We ran DFT (r2SCAN) on an O atom (bonded to 4 In; 3.26 Å from the defect) at an O vacancy (charge 0; the missing O was bonded to 3 In; nearest metals In at 2.3 Å, In at 2.3 Å, In at 2.4 Å, In at 2.8 Å and In at 3.2 Å) in In-Zn-O in the amorphous phase (In:Zn at. ratio 5:1) (remark: not checked against measurements; a learned potential made the glass; with the core hole its sign may differ) and found that its initial-state O 1s binding-energy shift (relative to its element's mean in the defect-free film) is 0.51 eV and its initial-state O 1s binding-energy shift (relative to the same atom without the defect) is 0.05 eV.
We ran DFT (r2SCAN) on an O atom (bonded to 2 In and 2 Ga; 2.91 Å from the defect) at an O vacancy holding two H (charge 0; as two H on metals; the missing O was bonded to 1 In and 2 Ga; nearest metals Ga at 1.9 Å, Ga at 2.0 Å, In at 2.5 Å, In at 3.1 Å and In at 3.3 Å) in In-Ga-O in the amorphous phase (In:Ga at. ratio 2:1) (remark: not checked against measurements; a learned potential made the glass; with the core hole its sign may differ) and found that its initial-state O 1s binding-energy shift (relative to its element's mean in the defect-free film) is 0.10 eV and its initial-state O 1s binding-energy shift (relative to the same atom without the defect) is -0.04 eV.
We ran DFT (r2SCAN) on an O atom (bonded to 2 Ga and 1 Zn; 3.48 Å from the defect) at interstitial H (charge -1; as H on metal; nearest metals Ga at 1.6 Å, Ga at 1.6 Å, Ga at 2.9 Å, Ga at 3.0 Å and Ga at 3.3 Å) in amorphous Ga-Zn oxide (Ga:Zn = 5:1) (remark: not checked against measurements; a learned potential made the glass; usually not the lowest form at this charge; without the cell's charged background, about 0.2 eV higher per unit of positive charge; with the core hole its sign may differ) and found that its initial-state O 1s binding-energy shift (relative to its element's mean in the defect-free film) is 0.02 eV and its initial-state O 1s binding-energy shift (relative to the same atom without the defect) is 0.34 eV.
We ran DFT (r2SCAN) on an O atom (bonded to 2 In and 2 Ga; 2.88 Å from the defect) at interstitial H (charge -1; as a hydroxyl; nearest metals Zn at 2.4 Å, In at 2.7 Å, In at 3.1 Å, Ga at 3.1 Å and Ga at 3.2 Å) in a-InGaZnO (In:Ga:Zn = 4:1:1) (remark: not checked against measurements; a learned potential made the glass; it may ionize in a larger cell; metals trap two of the electrons, and in HSE06 such forms are almost never as stable as charge +1; includes a lasting rearrangement of the glass; without the cell's charged background, about 0.2 eV higher per unit of positive charge; with the core hole its sign may differ) and found that its initial-state O 1s binding-energy shift (relative to its element's mean in the defect-free film) is -0.22 eV and its initial-state O 1s binding-energy shift (relative to the same atom without the defect) is -0.06 eV.
When an O atom (bonded to 1 Ga and 3 Zn; 3.28 Å from the defect) at an O vacancy (charge +2; the missing O was bonded to 1 Ga and 3 Zn; nearest metals Ga at 2.1 Å, Zn at 2.2 Å, Zn at 2.3 Å, Zn at 2.4 Å and Zn at 3.7 Å) in Ga-Zn-O in the amorphous phase (Ga:Zn at. ratio 1:1) is calculated with DFT (r2SCAN) (remark: not checked against measurements; a learned potential made the glass; without the cell's charged background, about 0.2 eV higher per unit of positive charge; with the core hole its sign may differ), the initial-state O 1s binding-energy shift (relative to its element's mean in the defect-free film) is 0.41 eV and the initial-state O 1s binding-energy shift (relative to the same atom without the defect) is 0.35 eV.
We ran DFT (r2SCAN) on an O atom (bonded to 2 Ga and 1 Zn; 3.05 Å from the defect) at an O vacancy (charge +2; the missing O was bonded to 2 Ga and 1 Zn; nearest metals Zn at 2.8 Å, Ga at 2.9 Å, Ga at 3.0 Å, Zn at 3.0 Å and Ga at 3.3 Å) in Ga-Zn-O in the amorphous phase (Ga:Zn at. ratio 1:2) (remark: not checked against measurements; a learned potential made the glass; includes a lasting rearrangement of the glass; without the cell's charged background, about 0.2 eV higher per unit of positive charge; with the core hole its sign may differ) and found that its initial-state O 1s binding-energy shift (relative to its element's mean in the defect-free film) is 0.49 eV and its initial-state O 1s binding-energy shift (relative to the same atom without the defect) is 0.21 eV.
When an O atom (bonded to 2 In and 2 Zn; 2.82 Å from the defect) at interstitial H (charge -1; as H on metal; nearest metals Zn at 1.6 Å, In at 1.9 Å, Zn at 2.2 Å, In at 3.2 Å and In at 3.2 Å) in In-Zn-O in the amorphous phase (In:Zn at. ratio 1:1) is calculated with DFT (r2SCAN) (remark: not checked against measurements; a learned potential made the glass; usually not the lowest form at this charge; without the cell's charged background, about 0.2 eV higher per unit of positive charge; with the core hole its sign may differ), the initial-state O 1s binding-energy shift (relative to its element's mean in the defect-free film) is 0.32 eV and the initial-state O 1s binding-energy shift (relative to the same atom without the defect) is -0.13 eV.
When an O atom (bonded to 3 In and 1 Ga; 3.89 Å from the defect) at an O vacancy holding one H (charge +1; as H on metal; the missing O was bonded to 2 In and 2 Ga; nearest metals In at 2.1 Å, Ga at 2.2 Å, Ga at 2.4 Å, In at 2.5 Å and Zn at 2.9 Å) in a-InGaZnO (In:Ga:Zn = 2:3:1) is calculated with DFT (r2SCAN) (remark: not checked against measurements; a learned potential made the glass; without the cell's charged background, about 0.2 eV higher per unit of positive charge; with the core hole its sign may differ), the initial-state O 1s binding-energy shift (relative to its element's mean in the defect-free film) is 0.01 eV and the initial-state O 1s binding-energy shift (relative to the same atom without the defect) is 0.03 eV.